crystal  system  method  remark  binding energy E_b of the hafnium 4f7/2 level with respect to the vacuum level of the surface without adsorbates (calibrated to one measured line) [eV]
fluorinated monoclinic HfO₂(1̄11) surface (18.3 F/nm²)  Hf atom (in HfI3; bonded to 3 I, and to 3 F of the surface) of reacted HfI4 (split into HfI3 (on F) and I (on Hf)), coverage 0.76 per nm²  PBEsol ΔSCF on r²SCAN+rVV10 geometries  its lab check passed, but had no case like this; the surface is metastable, as it has a lower form; its calibration, in a metal, may not carry over; other products may be lower; less sure for a transition metal in a compound  22.68